{"formula": "Cd3MgSTe3", "sg": "Pm", "xc": "r2SCAN", "enthalpy of formation [eV atom⁻¹]": -0.7}
{"formula": "B2CLaPd2", "sg": "I4/mmm", "xc": "r2SCAN", "enthalpy of formation [eV atom⁻¹]": -0.6}